First-principles data

An O atom (bonded to 3 Ga at 1.83 to 2.01 Å) (the 2nd highest in coupling of 5 such) in amorphous Ga2O3 (undefected host, quenched structure no. 6) was studied in HSE06 on r2SCAN geometries (remark: such values missed their lab check; a learned potential made the glass), where its quadrupole coupling C_Q of ¹⁷O equals 6.50 MHz. Within r2SCAN meta-GGA, a Zn atom (bonded to 4 O; 2.49 Å from the defect) at interstitial H (charge -1; as a hydroxyl; nearest metals In at 2.5 Å, Zn at 2.5 Å, Zn at 2.6 Å, Zn at 2.6 Å and Zn at 2.7 Å) in amorphous indium-zinc oxide (1:3 In:Zn) (remark: such values missed their lab check; a learned potential made the glass; it may ionize in a larger cell; metals trap two of the electrons, and in HSE06 such forms are almost never as stable as charge +1; includes a lasting rearrangement of the glass) is found to have a quadrupole coupling C_Q of ⁶⁷Zn of -21.2 MHz and a field-gradient asymmetry η of 0.76. Within r2SCAN meta-GGA, an O atom (bonded to 2 In, 1 Ga and 1 Zn at 1.92 to 2.33 Å) in a-InGaZnO (In:Ga:Zn = 2:1:3) (undefected host, quenched structure no. 7) (remark: such values missed their lab check; a learned potential made the glass) is found to have a quadrupole coupling C_Q of ¹⁷O of 3.17 MHz and a field-gradient asymmetry η of 0.77. gaseous APTES (name: (3-aminopropyl)triethoxysilane) was studied in binary-encounter-Bethe (BEB) theory on G0W0 levels//ωB97X-D3(BJ) (remark: this method missed its lab check), where its peak total electron-impact ionization cross section equals 37.1 Å². Within harmonic transition-state theory on r2SCAN+rVV10//rev-vdW-DF2, SiF2I* → SiF2* + I* on Si-terminated ZrSi2(021) (c < a < b) (remark: the same calculation in rev-vdW-DF2 missed its lab check on barriers) is found to have a log10 of the forward rate constant in s⁻¹ (200 °C) of 8.4, a log10 of the forward rate constant in s⁻¹ (300 °C) of 9.1, a log10 of the forward rate constant in s⁻¹ (400 °C) of 9.7 and a log10 of the backward rate constant in s⁻¹ (300 °C, per site at unit coverages) of 0.6. WF6 adsorbed on amorphous Si3N4 with 4.3 F and 4.3 NH per nm² (intact molecule, surface coverage 0.86 nm^-2) was studied in RPBE-D3//r2SCAN+rVV10 (remark: not checked against measurements; one small patch, and a learned potential made the glass; the surface is metastable, as it has a lower form; at best metastable, as a reacted form is lower in r2SCAN+rVV10), where its adsorption energy (negative if bound) equals -0.14 eV. The reaction Ge-Se + NH3 → Ge-NH2 + H-Se of one molecule with one Ge-Se bond in a-GeSe (one bond selected for low E_TS, r = 2.5 Å, CN(attacked Ge) = 2 Se, CN(leaving Se) = 2 Ge, θ(Ge–Se–Ge) = 93°) was studied in rev-vdW-DF2 on r2SCAN+rVV10 geometries (remark: not checked against measurements; a learned potential made the glass), where its energy of the molecule beside the bond before it reacts (relative to the free gas and the empty glass) equals -0.31 eV. the reaction Mo(CH3NCH2)(N(CH3)2)3* → Mo(N(CH3)2)3* + CH3NCH2* on Si-terminated Mo5Si3(110) was studied in r2SCAN+rVV10//rev-vdW-DF2 (remark: this method puts whole depositions too far uphill), where its reaction energy (each species adsorbed separately) equals -1.44 eV. Within TASK, a Si vacancy near the interface of SiO2 on 4H-SiC(1-100) (3.8 Å into the 4H-SiC from interface 2, at a site bonded to 4 C) (remark: one site in one model; a metastable level in HSE06; the defect moves or rebonds away from this site; the same calculation in HSE06 missed its lab check) is found to have a transition level above valence band of 4H-SiC (0/-1) of 1.20 eV. Si3H8/C54-TiSi2(111) (Si termination, I precoverage 5.9 nm⁻²) (in-plane cell area 1.36 nm²) was studied in rev-vdW-DF2 (remark: this method missed its lab check on clean surfaces; it may split as it lands; the layer has a lower arrangement that the search missed), where its adsorption energy (negative if bound) equals -0.50 eV. Within optB88-vdW//rev-vdW-DF2, RuCl4 adsorbed on Ru(0001) precovered with 11.8 Si per nm² (1.02 nm² cell) (remark: the same calculation in rev-vdW-DF2 missed its lab check on clean surfaces; it may split as it lands; the layer has a lower arrangement that the search missed) is found to have an adsorption energy (negative if bound) of -5.25 eV and a change in adsorption energy from the clean surface (positive if weaker) of 0.79 eV. Within RPBE ΔSCF on r2SCAN+rVV10 geometries, a Co atom (in C2CoNO3; bonded to 2 C and N, and to 2 Ir of the surface) of reacted Co(CO)3(NO) (split into C2CoNO3 (on Ir) and CO (on Ir)) on bare Ir(111) (coverage 0.98 per nm²) (remark: not checked against measurements; other products may be lower; less sure for a transition metal in a compound) is found to have a core-level Co 2p3/2 binding-energy shift (relative to Co bonded to N and 3 C in gaseous Co(CO)3(NO), after adding the adsorbate-free surface's work function) of -3.28 eV. In on Ge's site next to S on Ge's site in diamond-cubic Ge (Fd-3m) (at the measured lattice, charge 0, spin 1/2, about C3v symmetry, nucleus: Ge with 4 Ge at 2.45 to 2.46 Å, 2.45 Å from the atom with the most spin, mean of 6 alike) was studied in PBEsol on HSE06 geometries (remark: the cell is far too small for this state; sensitive to the k-mesh; the isotropic part lacks core polarization), where its isotropic ⁷³Ge hyperfine coupling a equals -7.54 MHz and its axial ⁷³Ge hyperfine coupling b (A∥ = a + 2b) equals -0.31 MHz. Within HSE06 at r2SCAN's lattice, the N self-interstitial paired with B on the Al site in aluminium nitride (AlN) (charge +2, Cs symmetry, local vibrational mode: the 3rd highest of 5) is found to have a harmonic wavenumber of 996 cm-1. Within r2SCAN meta-GGA, an O atom (bonded to 3 Ga; 3.16 Å from the defect) at an O vacancy (charge 0; the missing O was bonded to 3 Ga; nearest metals Ga at 1.5 Å, Ga at 1.6 Å, Ga at 2.3 Å, In at 3.5 Å and Ga at 3.7 Å) in amorphous In-Ga oxide (In:Ga = 1:5) (remark: such values missed their lab check; a learned potential made the glass) is found to have a quadrupole coupling C_Q of ¹⁷O of 4.59 MHz and a field-gradient asymmetry η of 0.65. Within G₀W₀@r2SCAN + r2SCAN relaxation energies, Ir on Sc's site in ScAl7N8 (Cm) (an ordered alloy) (remark: spin-orbit coupling matters here, and is left out; less sure for a partly filled d or f shell; a charge may not be stable; an unsure finite-size correction; the carriers may be the host's own; the host's gap may be too narrow; not converged with the cell's size; not checked against measurements) is found to have a transition level above valence band (+3/+2) of 0.08 eV. Within r2SCAN meta-GGA, Mn on Hf's site in HfSiO4 (I41/amd) (net spin 4 μB at charge -1 and 5 μB at charge -2) (remark: such values missed their lab check) is found to have an emission width at 0 K (electron capture at charge -1) of 0.59 eV and an emission width at 0 K (hole capture at charge -2) of 0.50 eV. Within r2SCAN meta-GGA, a Zn atom (bonded to 4 O; 3.20 Å from the defect) at an O vacancy with one H 2.6 Å away (charge -1; as H on metal; the missing O was bonded to 1 Ga and 2 Zn; the metals nearest to the vacant site are Zn at 1.4 Å, Zn at 1.5 Å, Zn at 1.8 Å, Ga at 2.5 Å and Zn at 2.9 Å) in amorphous Ga-Zn oxide (Ga:Zn = 1:5) (remark: such values missed their lab check; a learned potential made the glass; it may ionize in a larger cell; metals trap two of the electrons, and in HSE06 such forms are almost never as stable as charge +1) is found to have a quadrupole coupling C_Q of ⁶⁷Zn of 9.7 MHz and a field-gradient asymmetry η of 0.26. Within CCSD(T)//ωB97X-D3(BJ), the homogeneous gas-phase protolytic reaction between HfCl3F and HCl producing HfCl4 and HF (remark: the same calculation in ωB97M-V missed its lab check on activation energies; its basis overbinds saddles with such heavy atoms, so the barrier is probably too low) is found to have an activation enthalpy at 298 K (from separated reactants, singlet path) of 23.3 kJ/mol. Mg at the fcc Al Σ13(510)[001] STGB (substitutional solute on the Al site, 2.46 atoms nm⁻²) was studied in PBEsol + Landauer transport (remark: the same calculation in r2SCAN missed its lab check on pure metals' clean boundaries; may not be converged), where its specific resistance added to the clean boundary's equals 0.026 fΩ m², its specific resistance equals 0.293 fΩ m², its mean electron reflection probability equals 31.0 % and its Landauer conductance per area equals 1.056 ×10¹⁵ S/m². The etch step (*O)2SiF2 + HCl(g) + NH3(g) → (*O)SiClF2 + *OH + NH3(g) (HCl breaking the Si-O back bond, with NH3 as the proton's relay) on α-quartz SiO2(0001) with a geminal silanol density of 9.7 nm⁻² (simulation cell of 1.44 nm²) was studied in HSE06-D3(BJ)//r2SCAN+rVV10 (remark: r2SCAN+rVV10 missed its lab check on barriers; a better way to the gas may need less; a higher saddle may lie on the way; a proton is already shared or passed in the adsorbed state; the saddle covers only a later part of the step), where its overall barrier (largest rise from any state to a later one, desorption included) equals 2.21 eV. The band of the skeletal bend at Al bonded to C and three O (mixed with the Ga-O stretch of O bonded to Al, Ga and Zn; the higher in wavenumber of 2 such; one mode per cell) at the reacting site before the step O-AlMe(OiPr)* + H2O → O-Al(OH)(OiPr)* + CH4 (earlier: AlMe2(OiPr) monomer binds at O-H and loses Me as CH4) on OH-terminated amorphous InGaZnO4 (6.9 OH nm⁻²) (in-plane cell area of 1.2 nm²) was studied in r2SCAN+rVV10 (remark: not checked against measurements; one small patch, and a learned potential made the glass; less sure, as it couples to atoms that were held), where its infrared intensity (per cell, field normal to the surface) equals 52 km/mol. Within HSE06 on r2SCAN geometries, Zn2SnO4 (P4122) with 25% of the Sn sites occupied by Ce (3.1×10²¹ cm⁻³) (periodic neutral impurities, r2SCAN lattice of the undoped host, spin-orbit coupling neglected) (remark: not checked against measurements) is found to have a number of free carriers per dopant in the host's bands of 0.00 and a calculated band gap of the undoped host of 3.228 eV. the gas-phase protolysis Rh(C2H4)2Cp + CH3C(O)OH → Rh(CH3C(O)O)(C2H4)2 + CpH was studied in transition-state theory with Eckart tunneling on PBE0-D3(BJ)//ωB97X-D3(BJ) (remark: the same calculation in ωB97M-V missed its lab check on rates; part of the path wasn't followed, so the barrier may be higher), where its log10 of the rate constant in cm³ molecule⁻¹ s⁻¹ (100 °C, high-pressure limit) equals -29.7, its log10 of the rate constant in cm³ molecule⁻¹ s⁻¹ (200 °C, high-pressure limit) equals -26.8, its log10 of the rate constant in cm³ molecule⁻¹ s⁻¹ (300 °C, high-pressure limit) equals -24.8 and its log10 of the rate constant in cm³ molecule⁻¹ s⁻¹ (400 °C, high-pressure limit) equals -23.4. Within r2SCAN+rVV10, the reaction La-O + NH3 → La-NH2 + H-O of one molecule with one La-O bond in a-La2Si2O7 (representative La–O bond of 2.43 Å, attacked La 8-coordinated by O, leaving O bonded to 1 Si and 2 La at 108° and 157° to the bond, transition state) (remark: a learned potential made the glass; other bonds change too; a higher saddle may lie on the way) is found to have a Bader charge of the attacked La of 2.23 e, a Bader charge of the leaving O of -1.51 e, a Bader charge of the molecule's N of -1.40 e and a Bader charge of the transferred H of 0.61 e. Interstitial Mn in h-BN (P63/mmc) (in the growth that favours it most, with chemical potentials relative to the elements of -0.1 eV for Mn) was studied in r2SCAN+rVV10 with HSE06 band edges (remark: a lower state may be missing; not checked against measurements), where its formation energy with Fermi level at valence band top (charge -2) equals 15.49 eV. Within HSE06 hybrid DFT, an O vacancy with 2 N in place of 2 O beside it near the interface of amorphous SiO2 on amorphous InGaZnO4 (0.8 Å into the amorphous InGaZnO4 from interface 1) (remark: one site in one model; involves a charge at which two N have bonded as N2 or its anion) is found to have a net spin moment (charge state +6) of 0.00 μB. Within r2SCAN + T-matrix and Boltzmann transport, Na on the B site in cubic boron monoarsenide (F-43m) (1×10²⁰ cm⁻³ defects in the -2 charge state, Na displaced on relaxation into an interstitial–vacancy-like pair, without phonon–carrier scattering) (remark: this method missed its lab check on dopants that give free carriers) is found to have a lattice thermal conductivity at 300 K (with only the defect's mass change) of 1070 W/(m K) and a lattice thermal conductivity at 300 K (with only the defect's force-constant change) of 97.9 W/(m K). the gas-phase dissociation BCl2(hfac)⁺ → BCl(hfac) + Cl⁺ (hfac: hexafluoroacetylacetonato) was studied in ωB97M-V//ωB97X-D3(BJ) (remark: not checked against measurements), where its dissociation energy at 0 K equals 5.52 eV. NbAl3 (I4/mmm) (D022 structure, under a constant hydrostatic pressure of 4 GPa, in tension along [001], other stresses relaxed, stress and strain counted from the hydrostatic state) was studied in r2SCAN meta-GGA (remark: past the first instability in r2SCAN), where its true tensile stress (at 17.5% tensile strain) equals 33.9 GPa, its true tensile stress (at 20% tensile strain) equals 35.6 GPa, its true tensile stress (at 22.5% tensile strain) equals 36.6 GPa, its true tensile stress (at 25% tensile strain) equals 37.1 GPa, its true tensile stress (at 27.5% tensile strain) equals 37.1 GPa and its true tensile stress (at 30% tensile strain) equals 36.6 GPa. nickel interstitial in amorphous TiSi2O6 (E_F at midgap) was studied in r2SCAN+rVV10 on r2SCAN geometries (remark: not checked against measurements; a learned potential made the glass), where its most stable charge state equals 2 e. Within HSE06 hybrid DFT, S on O's site next to Sn on Hf's site in monoclinic HfO2 (P21/c) (charge +1, spin 1/2, on the O site with 3 Hf at a mean 2.08 Å, about C1 symmetry, nucleus: Hf with 6 O at 2.03 to 2.23 Å and 1 S at 2.82 Å, 2.82 Å from the atom with the most spin) (remark: this charge is never the stable one) is found to have a net spin on the atom (in its Voronoi cell) of 0.033 electrons, a net p spin on the atom (in its PAW sphere) of 0.002 electrons and a net d spin on the atom (in its PAW sphere) of 0.014 electrons.